With r2SCAN on r2SCAN+rVV10 geometries, we obtain for a surface Zr atom (bonded to 7 O; 1.4 Å below the surface's top heavy atom; one of 3 alike) of clean (-111) face of ZrO$_{2}$ in the monoclinic phase a Bader charge on Zr in the ground state of 2.63 e and a q$_{Bader}$(Zr) with the core hole (hole charge included) of 2.68 e.